r2SCAN+rVV10 gives IN3Na2 (P21/c, #14) a heat of formation of -0.58 eV atom⁻¹.
PBE predicts that Be3O4Sr (P-62c, #190) has a density of 3.57 g/cm^3, an energy above the convex hull of competing phases of -17 meV atom⁻¹ and an atomisation energy per atom of 5.91 eV atom⁻¹.
r2SCAN+U gives Ba4La2Ni3O10 (Fmmm, #69) a maximum local moment m_max of 1.58 Bohr magnetons, a magnetic polarization J of 0.00 T and an E(lowest non-FM order) − E(FM) of -144 meV per magnetic atom.
HSE06 predicts that Cl6Li2Sn (P-31c, #163) has a calculated band gap of 4.19 eV.
r2SCAN linear response gives CrMnS2 (C2/m, #12) (transition: Néel) a Curie-Weiss temperature from linear response of -789 K.
r2SCAN+D4 gives P2S6Zr (P42/m, #84) a negative of the reaction energy for O2 uptake of 6.63 eV per molecule and a first-step O2 uptake by mass of 4.0 %.
As measured, Li0.5Fe2.5O4 (alloy, spinel) has a saturation moment per atom of 0.371 μB (0 K). r2SCAN+U gives lithium pentaferrite (R3m, #160) a magnetic moment of 0.71 Bohr magnetons per atom.
r2SCAN+rVV10 gives BaKSb (P63/mmc, #194) a heat of formation of -1.03 eV atom⁻¹.
r2SCAN predicts that Si6Ti2Zr (Cmcm, #63) has a cell volume per atom of 15.1 Å³ per atom.
r2SCAN gives Al4CoRe4 (I4mm, #107) a density of 12.32 g/cm^3, an energy above the convex hull of competing phases of 31 meV atom⁻¹, an atomisation energy per atom of 5.82 eV atom⁻¹ and a N(E_F) of 0.31 per eV per atom.
r2SCAN gives Ga2LiMo (Fm-3m, #225) (spin-restricted) a heat of formation of 0.06 eV atom⁻¹.
r2SCAN predicts that CrTiO4 (Cmmm) has a heat of formation of -2.70 eV atom⁻¹.